- triclinic Ti8GeSi7 in #2, Ge 3d core electrons, reference: germanium, in space group 227: r2SCAN binding energy relative to the Fermi level 28.70 eV, core-level binding energy shift -0.66 eV, core-level shift excluding final-state screening -0.43 eV, final-state relaxation component of ΔBE -0.23 eV
- orthorhombic RbAuUSe3 in #63, Se 3d core electrons, reference: 2H-NbSe2, in space group 194: r2SCAN binding energy relative to the Fermi level 53.61 eV, core-level binding energy shift 0.51 eV, core-level shift excluding final-state screening 0.23 eV, final-state relaxation component of ΔBE 0.28 eV